First-principles data

LiMg2SbP in Cmcm, wavelength: 1064, thickness: 10 by r²SCAN => red–green coordinate a* 20, CIE b* 7, chroma 21, planar-surface αs 59 %, visible light transmission (VLT) at 10 nm film thickness 84 %, width of the spectral range with hyperbolic behavior 1.86 eV
Al1 Co2 Rh3 S8 in R-3m by r²SCAN+rVV10 => average volume per atom 16.9 Å3/atom
Mn3ScO6 in Ibca by HSE06 => calculated band gap 2.60 eV
Cs1 O6 W2 in Fd-3m by r²SCAN => E_form -2.35 eV per atom
Mg2 N1 Sn1 in Pbcm by r²SCAN => majority-minus-minority spin polarisation of the current 0.00 %, lowest plasma frequency ωp along any direction 1.58 eV, ωp (maximum over directions) 6.85 eV, bulk resistivity times mean free path, ρ0λ 20.1 10⁻¹⁶ Ω m², (ρλ)_min (best transport axis) 12.3 10⁻¹⁶ Ω m², resistivity × electron MFP, worst axis 98.0 10⁻¹⁶ Ω m²
Al5 Hf1 Si1 Zr1 in Imm2, (112)-oriented surface by r²SCAN => specific surface energy 1.44 J m⁻²
cubic perovskite KBiO3 in Pm-3m, wavelength: 633, thickness: 10 by r²SCAN, from the optical spectrum => Drude plasma frequency 2.52 eV
Ga2 O3 in Immm by r²SCAN+U => E_form -2.05 eV per atom; vs experiment: Ga2 O3 (β, monoclinic, C2/m): formation enthalpy = -1089.1 kJ/mol